Simulation summary

crystal  space group  system  method  remark  result
SSe2Zn3  P63mc  substitutional I impurity at the Se site (I_{Se}) (site 1 of 2), 25% I  r2SCAN  doubtful: the moment doesn't fit the electron count, so bands are partly filled on this k-mesh  net spin moment of the cell 0.755 μB; largest spin moment on one atom 0.226 μB
Mg3ZnS4  Pm-3m  Ag substituting for Zn, 1 in 4  r2SCAN  doubtful  net spin moment of the cell 0.407 μB; largest spin moment on one atom 0.072 μB
HfTiO4  P21/m  neutral F interstitial, 24-atom cell  PBEsol  -  net spin moment of the cell 1 μB; largest spin moment on one atom 0.169 μB
FeGa7Se8  P3m1  close pair  PBE+D3(BJ)  doubtful: the moment doesn't fit the electron count, so bands are partly filled on this k-mesh  net spin moment of the cell 6.117 μB; largest spin moment on one atom 2.615 μB
rutile-type O2Si  -  substitutional Ag impurity at the Si site (Ag_{Si}), 1 in 8  PBEsol  doubtful  net spin moment of the cell 0.500 μB; largest spin moment on one atom 0.187 μB
As2GaK2Na  C2/c  substitutional Pb impurity at the Ga site (Pb_{Ga}), 1 in 4  LDA  doubtful  net spin moment of the cell 0.071 μB; largest spin moment on one atom 0.013 μB
ordered Ge0.5Si2.5N4  R-3m  neutral Si vacancy defect (v_{Si}) (6-fold site), 28-atom cell  PBEsol  doubtful: the moment doesn't fit the electron count, so bands are partly filled on this k-mesh  net spin moment of the cell 0.610 μB; largest spin moment on one atom 0.078 μB
HfO2  P21212  substitutional N impurity at the O site (N_{O}) (site 3 of 3), 12.5% N  PBEsol  -  net spin moment of the cell 1 μB; largest spin moment on one atom 0.513 μB
ordered Ge1.5Si1.5N4  Pm  neutral Ge vacancy defect (v_{Ge}) (site 1 of 3), 28-atom cell  PBE  -  net spin moment of the cell 4 μB
Mo2SSe3  P3m1  Sb substituting for Se (site 2 of 3), 1 in 12  LDA  doubtful  net spin moment of the cell 0.246 μB; largest spin moment on one atom 0.027 μB
ordered Ga0.6Al0.4As  P1  neutral Al vacancy defect (v_{Al}) (site 1 of 2), 30-atom cell  PBEsol  doubtful  net spin moment of the cell 1 μB
ordered Sn0.75Ge0.25O2  P2  substitutional In impurity at the Sn site (In_{Sn}) (site 1 of 3), 1 in 6  PBE+D3  -  net spin moment of the cell 1 μB; largest spin moment on one atom 0.184 μB
anti-CdCl2-type Cs2O  -  substitutional F impurity at the O site (F_{O}), under +2% of biaxial strain in the (0001) plane, 25% F  PBEsol  doubtful  net spin moment of the cell 0.125 μB; largest spin moment on one atom 0.001 μB
chalcopyrite MgN2Si  -  neutral N self-interstitial (N_{i}), 32-atom cell  r2SCAN  -  net spin moment of the cell 1 μB
Al5As4Ga3Sb4  P3m1  substitutional Be impurity at the Al site (Be_{Al}) (site 4 of 5), 20% Be  PBEsol  doubtful  net spin moment of the cell 0.149 μB; largest spin moment on one atom 0.018 μB
alpha-Cr2O3  -  neutral O self-interstitial (O_{i}), 40-atom cell  PBEsol+U  -  net spin moment of the cell 0.001 μB; largest spin moment on one atom 2.854 μB
Mg3MnTe4  P-4m2  substitutional Sb impurity at the Mn site (Sb_{Mn}), 1 in 4  PBE  -  net spin moment of the cell 3.997 μB; largest spin moment on one atom 4.184 μB
LaNb2O8Y  C2  substitutional H impurity at the O site (H_{O}) (site 4 of 4), 1 in 16  PBE  -  net spin moment of the cell 1 μB; largest spin moment on one atom 0.633 μB
GeN4Si2  I-42d  substitutional B impurity at the Ge site (B_{Ge}), 1 in 4  PBEsol  -  net spin moment of the cell 0.999 μB; largest spin moment on one atom 0.034 μB
In5P2As3  Cm  neutral As vacancy (site 1 of 3), 30-atom cell  r2SCAN  doubtful  net spin moment of the cell 0.109 μB; largest spin moment on one atom 0.016 μB
Ga2InP3  P63mc  neutral antisite Ga on the P sublattice (Ga_{P}) (next to 4 Ga), 36-atom cell  r2SCAN  doubtful  net spin moment of the cell 0.251 μB; largest spin moment on one atom 0.020 μB
ordered MoS0.5Te1.5  P-3m1  substitutional P impurity at the S site (P_{S}), 16.7% P  LAK  doubtful  net spin moment of the cell 0.125 μB; largest spin moment on one atom 0.026 μB
CdCr2Se4  I41/amd  substitutional Ti impurity at the Cr site (Ti_{Cr}), 1 in 8  r2SCAN  -  net spin moment of the cell 22 μB; largest spin moment on one atom 3.206 μB
Cr3LiO8  Pnnm  neutral O vacancy defect (v_{O}) (site 1 of 3), 48-atom cell  PBEsol+U  not the ground state  net spin moment of the cell 14 μB; largest spin moment on one atom 2.748 μB